Br6 Fr1 K5 (C2/m)
functional: r2SCAN+rVV10
energy above the convex hull: 27 meV atom⁻¹
density: 3.31 g/cm³
ΔEf with SOC: -1.953 eV per atom

B7 Mg2 Rh12 (P-6)
functional: r2SCAN
Rh 4d contribution to N(EF) in states per eV per Rh atom: 0.57
B 2p contribution to N(EF) in states per eV per B atom: 0.085

Ni2NbSn (P63/mmc)
functional: r2SCAN
formation energy per atom: -0.24 eV per atom

Co1 Cr3 Li3 O8 (R-3m)
functional: r2SCAN+U
splitting between the top valence band and the next same-spin band: 0.07 eV